Computed values

AlAuO2 (P3m1) by MACE-MPA-0 (machine-learned potential) -> formation energy -1.53 eV/atom
NiRhMnGe (F-43m) by DFT (PBE) -> formation energy -0.26 eV/atom
Pb2Sb2O5 (P-3m1) by r²SCAN+rVV10 (remark: doubtful: it includes the strain energy of another functional's geometry) -> formation energy -1.02 eV/atom
PbGeCO (P3m1) by r²SCAN+rVV10 -> formation energy 0.39 eV/atom
WS3 (P4/ncc) by WC (remark: doubtful: it includes the strain energy of another functional's geometry) -> formation energy -0.35 eV/atom
wurtzite InSb by DFT (PBE) -> formation energy -0.11 eV/atom [expt.: InSb (ZnS type, F-43m): formation enthalpy = -0.159 eV/atom (298 K)]
Nb2Ag2O3Se3 (R3) by DFT (PBE) -> formation energy -1.04 eV/atom
Sn2Cu3Ni3 (Pm) by DFT (PBE) (remark: doubtful: it includes the strain energy of another functional's geometry) -> formation energy 0.03 eV/atom